First-principles data

| formula | space group | system | theory | remark | result |
|---|---|---|---|---|---|
| Br4CsLi2Rb | Amm2, orthorhombic | - | r2SCAN | - | E_f -1.98 eV atom⁻¹ |
| O4SnZr | I4_1/amd, tetragonal | - | r²SCAN+D3(BJ) | - | computed electronic band gap 3.28 eV |
| Bi3Cs4N4Sb | Cm, monoclinic | - | PET-OMAD-S (machine-learned potential) | - | atomic volume 37.4 Å^3/atom |
| CoSiZn | P2_1/m, monoclinic | - | HSE06 | doubtful: it includes the strain energy of another functional's geometry | E_f -0.05 eV atom⁻¹ |
| AsBrZn2 | P-4m2, tetragonal | - | PBEsol | doubtful | harmonic average of the effective mass of holes over crystal directions 0.396 mₑ |
| BiCuRb2 | Cmcm, orthorhombic | - | HSE06 | - | atomic volume 38.8 Å^3/atom |
| BeHg3Se2Te2 | R3m, rhombohedral | - | r2SCAN | - | computed electronic band gap 0.00 eV |
| BeTe2Zn | R3m, rhombohedral | +3% equibiaxial strain in (0001) | PBEsol | - | lowest zone-centre optic mode frequency (negative when imaginary) 53.36 1/cm; κl,avg (300 K) 18.77 W/(m·K); κ_lat ⊥ c at 300 K 19.43 W/(m·K); κph ∥ c at 300 K 17.45 W/(m·K); κl,avg (300 K, no isotope scattering) 20.24 W/(m·K) |
| Ag2CdS4Si | Pmn2_1, orthorhombic | +1.6% biaxial strain in (010), no Poisson relaxation | r²SCAN+D4 | - | E_strained − E_unstrained 4.663 meV atom⁻¹; average in-plane normal stress (+ tensile, − compressive) 2.072 GPa |
| Li3O4U | I4/mmm, tetragonal | - | PBEsol+U | doubtful | lowest zone-centre optic mode frequency (negative when imaginary) 160.4 1/cm |
| Al3Ir4Ti | I4/mmm, tetragonal | - | r2SCAN | - | C33 328.8 GPa; C44 130.2 GPa; isotropic Poisson ratio (VRH) 0.292; aggregate compressional wave velocity VP 5.514 km s⁻¹; transverse sound velocity vt of the polycrystalline aggregate 2.987 km s⁻¹; ΘD (elastic) 413.1 K |
| In3NaP2Se2 | P-4m2, tetragonal | - | PET-OMAD-S (machine-learned potential) | - | lowest zone-centre optic mode frequency (negative when imaginary) 36.41 1/cm |